First-principles data

Compound & Space group & Case & Method & Remark & Result \\
\hline
Hg3TeSe2 & Cc & electrons & HSE06 + SOC & - & highest power factor over relaxation time (300 K) 0.75 ×10¹⁰ W/(m K² s); highest power factor over relaxation time (600 K) 2.2 ×10¹⁰ W/(m K² s); highest power factor over relaxation time (900 K) 4.3 ×10¹⁰ W/(m K² s) \\
monoclinic Ba2 Bi2 O2 S3 & C2/m & - & r2SCAN+rVV10 & - & rms displacement at 298 K (O, a) 0.106 Å; rms displacement at 298 K (O, b) 0.101 Å; rms displacement at 298 K (O, c) 0.100 Å; rms displacement at 298 K (S, a) 0.111 Å; rms displacement at 298 K (S, b) 0.102 Å; rms displacement at 298 K (S, c) 0.138 Å \\
Cs3Y2Br9 & R-3c & - & r2SCAN+rVV10 and r2SCAN & - & strongest infrared line 221 cm-1; strongest infrared line's intensity 638 km/mol; total infrared intensity 1332 km/mol; highest polar longitudinal frequency 245 cm-1 \\
AgGaSeS & Cc & holes & r2SCAN + SOC & - & Seebeck coefficient at 600 K (doping 1e+18 per cm³) 646 μV/K; Seebeck coefficient at 600 K (doping 1e+19 per cm³) 450 μV/K; Seebeck coefficient at 600 K (doping 1e+20 per cm³) 268 μV/K; Seebeck coefficient at 600 K (doping 1e+21 per cm³) 132 μV/K \\
orthorhombic Ba2 Ni1 S5 Zr1 & Cmc21 & at 300 K & r2SCAN+rVV10 & - & lattice thermal conductivity within one 100 nm grain (a) 2.9 W/(m K); lattice thermal conductivity within one 100 nm grain (b) 0.68 W/(m K); lattice thermal conductivity within one 100 nm grain (c) 0.88 W/(m K) \\
tetragonal Ag3 S4 Sb1 & I-42m & - & HSE06 + SOC & - & undoped Seebeck coefficient (600 K) -629 μV/K; undoped Seebeck coefficient (900 K) -399 μV/K \\
hexagonal Ag1 Au1 S4 Y2 & P-6m2 & - & r2SCAN and r2SCAN+rVV10 & signs depend on the cell's orientation & Pockels coefficient (r22) -0.01 pm/V \\
rhombohedral Cs4 Se9 Sn3 Sr1 & R3 & - & r²SCAN & signs depend on the cell's orientation & second-harmonic coefficient (d33) -28.7 pm/V; second-harmonic coefficient (d22) 15.3 pm/V; second-harmonic coefficient (d31) 9.36 pm/V; second-harmonic coefficient (d11) -6.16 pm/V \\
triclinic AgH3C5O3S & P-1 & p-type conduction & HSE06 + SOC & - & Seebeck coefficient at 300 K (doping 1e+18 per cm³) 717 μV/K; Seebeck coefficient at 300 K (doping 1e+19 per cm³) 519 μV/K; Seebeck coefficient at 300 K (doping 1e+20 per cm³) 321 μV/K; Seebeck coefficient at 300 K (doping 1e+21 per cm³) 125 μV/K \\
tetragonal Al2 As1 P1 & P-4m2 & - & r²SCAN & - & elastic constant (C11) 157 GPa; elastic constant (C12) 31.6 GPa; elastic constant (C13) 61.0 GPa; elastic constant (C33) 127 GPa; elastic constant (C44) 62.2 GPa; elastic constant (C66) 32.9 GPa \\
ScPSe4 & C2/m & at 600 K & r2SCAN+rVV10 & - & median speed (heat carriers along the worst direction) 1.1 km/s; median lifetime (heat carriers along the worst direction) 8.9 ps \\
rhombohedral K1 Pr1 S2 & R-3m & - & r2SCAN and r2SCAN+rVV10 & - & electronic permittivity 4.58; ionic permittivity 7.53; refractive index 2.14; birefringence 0.288; reflectance below the gap 0.132; electronic polarisability 14.5 Å³ per formula unit \\
monoclinic Ba2 Bi1 O4 & C2 & - & r²SCAN & - & mean electronic permittivity 7.20 \\
monoclinic Cu1 S2 Tb1 & P21/c & - & r²SCAN & - & highest polar longitudinal frequency 329 cm-1 \\
Li2MgSi & P-43m & electrons & r2SCAN + SOC & The undoped crystal's own electrons and holes change the coefficient by 10 μV/K or more up to 10¹⁹ per cm³ at 600 K and up to 10²⁰ at 900 K, and the second set's often at heavier doping and lower temperature too. Those values, of which some even have their sign reversed, hang on the gap, and on giving electrons and holes the same relaxation time. r2SCAN usually makes a gap too narrow. HSE06 gives these bands a gap of 0.49 eV & Seebeck coefficient at 600 K (doping 1e+18 per cm³) 81 μV/K; Seebeck coefficient at 600 K (doping 1e+19 per cm³) -209 μV/K; Seebeck coefficient at 600 K (doping 1e+20 per cm³) -204 μV/K; Seebeck coefficient at 600 K (doping 1e+21 per cm³) -63 μV/K \\
tetragonal Ag1 La1 O1 S1 & P4/nmm & - & r²SCAN & - & electron Frohlich coupling 1.47; electron polaron binding 56 meV; electron polaron mass 0.50 m_e; hole Frohlich coupling 2.21; hole polaron binding 86 meV; hole polaron mass 1.3 m_e \\